First-principles data

Calculations on KNaO4Se [I-4, tetragonal] with TASK yield an electron effective mass of 1.04 m_e.